First-principles data

r²SCAN+U+rVV10 gives VNa3Cl6 [C2] a calculated energy band gap of 1.54 eV.